Calculated properties

silver impurity at the CSL Σ9 (221)[11̄0] symmetric tilt boundary in fcc copper, solute replacing Cu at 0.5 Å from the GB plane, coverage of 1 atom per 0.77 nm²
functional: r2SCAN meta-GGA
remark: this method missed its lab check
segregation energy relative to a substitutional site in bulk Cu (negative = favorable segregation): -0.06 eV

amorphous indium zinc oxide with an atomic In:Zn ratio of 1:5, Zn atom (bonded to 4 O at 1.89 to 2.31 Å), quenched sample no. 2, free of defects
functional: LAK on r2SCAN geometries
remark: such values missed their lab check; a learned potential made the glass; the sign means little, as η is near 1
⁶⁷Zn quadrupolar coupling constant C_Q: 36.4 MHz

amorphous Al₂O₃ with 7.2 OH groups/nm², O atom (bonded to H and C; accepting an H bond from O, donating an H bond to O) of intact adsorbed acetylacetone (enol), at a coverage of 0.90/nm²
functional: PBEsol ΔSCF on r2SCAN+rVV10 geometries
remark: not checked against measurements; one small patch, and a learned potential made the glass; the surface is metastable, as it has a lower form
core-level O 1s binding-energy shift (relative to O bonded to H and C in gaseous Hacac): 0.49 eV

gaseous Ca(allyl)2, name: bis(allyl)calcium
functional: binary-encounter-Bethe (BEB) theory on Hartree-Fock orbitals with an ωB97M-V threshold
remark: not checked against measurements
σ_max (total electron-impact ionization): 18.9 Å²
position of the maximum in the electron ionisation cross-section: 66 eV

reaction MoO2Br2(g) + 2/3 NH3(g) → Mo(s) + 1/3 N2(g) + O2(g) + 2 HBr(g)
functional: RPBE//rev-vdW-DF2
remark: this method missed its lab check, putting depositions too far uphill
electronic contribution to the reaction energy: 6.14 eV
thermodynamic driving force as ΔG of reaction at 200 °C, each gas at 1 bar: 4.88 eV
thermodynamic driving force as ΔG of reaction at 300 °C, each gas at 1 bar: 4.67 eV
thermodynamic driving force as ΔG of reaction at 400 °C, each gas at 1 bar: 4.46 eV

interstitial H in a-InGaZnO₄ at a reduced density of 5.24 g/cm³, E_F = E_CBM, μ = ½E(H₂)
functional: HISS
remark: a learned potential made the glass; not checked against measurements
site-to-site standard deviation of the formation energy in charge state +1: 0.27 eV
standard deviation of E_form across sites for q = -1 (only the hydride included at q = -1): 0.31 eV

amorphous HfO₂ with 6.7 OH/nm², reaction O-H* + SiMe2(nBu)(NMe2) → O-SiMe2(nBu)* + HNMe2 (SiMe2(nBu)(NMe2) = butyl(dimethylamino)dimethylsilane), slab cell with a surface area of 1.19 nm²
functional: rev-vdW-DF2//r2SCAN+rVV10
remark: r2SCAN+rVV10 missed its lab check on barriers; crowded by its periodic images; one patch of a glass that a learned potential made
E_a from the adsorbed state: 0.92 eV

the reaction NH3* + O* → NH2* + OH* on Ru(10-15)
functional: RPBE//rev-vdW-DF2
E_act vs. separately adsorbed reactants: 0.90 eV

aqueous conversion of [TeCl5]⁻ (distorted square pyramidal, singlet) to [TeCl5(H2O)]⁻ (octahedral, singlet), stoichiometry completed with H₂O(l)
functional: r2SCAN-D4/SMD//B3LYP-D4 with no outer waters
remark: not checked against measurements
change in standard Gibbs free energy at 25 °C: 1.8 kJ mol⁻¹

atomic Xe (one atom) on free-standing graphene with a single-ring hexavacancy lined by 6 N atoms in place of its rim carbons
functional: HSE06-D3(BJ) on r2SCAN+rVV10 geometries
remark: r2SCAN+rVV10 missed its lab check on the few such cases measured
adsorption energy E_ads in the physisorbed state (negative when bound): -0.272 eV

the reaction CH2C(O)CHC(CH2)O* → CH2C(O)CHC(CH)O* + H* on Rh(111) precovered with 6.0 O per nm², 1.01 nm² cell
functional: r2SCAN+rVV10//rev-vdW-DF2
remark: the same calculation in rev-vdW-DF2 missed its lab check on clean surfaces' barriers; the slab's lower magnetic state isn't used
energy barrier for the surface reaction from the adsorbed initial state: 1.44 eV
E_a,rev (from separately adsorbed products): 0.28 eV
transition-state energy relative to that on the clean surface, both referenced to the gas phase: 0.95 eV

beta-Si3N4 in P63/m, interstitial Pt, net spin 1 μB at charge +1 and 0 μB at charge 0
functional: HSE06 hybrid DFT
remark: such values missed their lab check
reorganization energy in charge state +1, from the optimized geometry of charge state 0: 1.08 eV
reorganization energy in charge state 0, from the optimized geometry of charge state +1: 1.41 eV

dissociation step *Si₂ → 2 *Si on the (110) facet of CoAl terminated by both Al and Co
functional: rev-vdW-DF2
remark: this method missed its lab check
energy barrier for the surface reaction from the adsorbed initial state: 0.47 eV

second saddle point on the path by which water, aided by NH₃, cleaves the Si–N bond of the silicon nitride model compound Si(OH)₃-NHSiH₃ in aqueous solution, 3 further explicit waters, etchant at 1 mol/L, associative path; at this point: H transfer
functional: ωB97M-V/SMD//B3LYP-D4
Wiberg bond index of the Si–N bond to the leaving group: 0.74
IAO charge on the central Si atom: 1.83 e
IAO partial charge of the leaving nitrogen atom: -1.19 e

one Ni atom on a free-standing octahedral (1T) ZrS₂ monolayer missing one S atom from the upper face and a nearest S atom from the lower face, adatom at its adsorption site, supercell with 46 sheet atoms
functional: r2SCAN+rVV10
remark: the spin state depends on the k-mesh
highest occupied molecular orbital (HOMO) energy with respect to the vacuum on the atom's side of the sheet: -5.26 eV
lowest unoccupied eigenvalue aligned to the electrostatic vacuum potential on the atom's side: -5.13 eV

non-crystalline In–Ga–Zn oxide with [In]:[Ga]:[Zn] = 4:1:1, nearest metal to an H on metal at an O vacancy holding one H (charge +1)
functional: r2SCAN ΔSCF
remark: not checked against measurements; a learned potential made the glass; some sites include a lasting rearrangement of the glass
1-standard-deviation spread of the In 3d XPS chemical shift over the 8 sites at which that atom is indium: 0.19 eV

gaseous WO2H, name: hydridodioxotungsten
functional: ωB97X-D3(BJ)
Hirshfeld charge of the tungsten atom: 0.75 e
Hirshfeld partial charge on each oxygen atom: -0.33 e
Hirshfeld charge of the hydrogen atom: -0.09 e
Hirshfeld spin density on W: 0.95
per-atom O Hirshfeld spin population: 0.02
Hirshfeld spin density on H: 0.01

1L-WS₂ on 1L-MoS₂ (R-type, AbA CaC), sites labeled bottom to top, uppercase for anions and lowercase for cations, strained to the same lattice parameter
functional: HSE06-D3(BJ) on r2SCAN+rVV10 geometries
remark: not checked against measurements; sensitive to the layer spacing, which this method didn't relax
total energy referenced to the AbA BcB-stacked structure: -1.53 meV per unit cell

gaseous ZnH(vinyl), name: hydrido(vinyl)zinc
functional: ωB97M-V//ωB97X-D3(BJ)
remark: more diffuse functions might bind the anion more; the ion is at best metastable
proportion of Zn 4s character in the extra electron's orbital in the optimised anion structure: 27 %
proportion of H 1s character in the extra electron's orbital in the optimised anion structure: 11 %
proportion of C 2p character in the extra electron's orbital in the optimised anion structure: 6 %
proportion of C 2s character in the extra electron's orbital in the optimised anion structure: 4 %
proportion of the additional electron's orbital in the relaxed negative ion not described by the free atoms' occupied shells: 51 %
excess-electron orbital RMS radius (optimised anion): 2.6 Å

Ta₅Ge₃B in P6₃/mcm, after r2SCAN structural relaxation
functional: LAK + Boltzmann transport with a constant mean free path
remark: not checked against measurements
transverse orbital magnetoresistance Δρ/ρ at Bλ = 100 T nm (averaged over three axes): 4.1 %
transverse orbital magnetoresistance Δρ/ρ at Bλ = 1000 T nm (averaged over three axes): 93 %
orbital contribution to the longitudinal magnetoresistance at Bλ = 100 T nm, averaged over x, y and z: 2.1 %
orbital contribution to the longitudinal magnetoresistance at Bλ = 1000 T nm, averaged over x, y and z: 29 %

carbon–sodium neutral-atom pair in isolation, lowest state found, a positive value means Na is the positive end of the dipole
functional: scalar-relativistic r2SCAN
dipole moment at R = 0.3 Å: -1.12 D
dipole moment at R = 0.35 Å: -0.90 D
dipole moment at R = 0.4 Å: -0.52 D
dipole moment at R = 0.45 Å: -0.15 D
dipole moment at R = 0.5 Å: 0.03 D
dipole moment at R = 0.6 Å: -0.20 D

Chevrel-phase YMo₆Se₈, after r2SCAN structural relaxation
functional: PBEsol + Boltzmann transport with a constant relaxation time
remark: the same calculation in r2SCAN missed its lab check on Hall coefficients for a constant mean free path; the mean Hall coefficient's sign depends on the scattering that is assumed; so anisotropic that a polycrystal's value can lie far from the mean
initial slope dρ_H/dB of the ordinary Hall resistivity for B ∥ a at 295 K (negative if electron-like): 11.9 ×10⁻¹⁰ m³/C
R_H (ordinary, B → 0, B ∥ c, T = 295 K, negative if electron-like): 12.3 ×10⁻¹⁰ m³/C
ordinary ⟨R_H⟩ (295 K, B → 0, orientation average): 12.1 ×10⁻¹⁰ m³/C

(OH + H)/GaAs(110) (one Ga-OH bond per top Ga, one As-H bond per top As), surface O atom (bonded to Ga, and to Hf of the adsorbate; level with the adsorbate-free surface's top heavy atom) beside the adsorbed product of the step O-H* + Hf(NMe2)4 → O-Hf(NMe2)3* + HNMe2, at a coverage of 0.74/nm²
functional: r2SCAN+rVV10
remark: the surface is metastable, as it has a lower form; the product may have lower forms
d_O-Ga: 1.80 Å
bond length between surface O and adsorbate Hf: 1.95 Å

isolated In atom on suspended single-layer h-BN containing a hexavacancy whose 6 edge atoms are each passivated by one H, at the relaxed adatom position
functional: r2SCAN+rVV10
Bader charge of In: 0.23 e
Hirshfeld-partitioned spin magnetization on In: 0.60 Bohr magnetons
total spin magnetic moment: 1 Bohr magnetons
minimum In–N distance: 2.78 Å
minimum In–B distance: 2.82 Å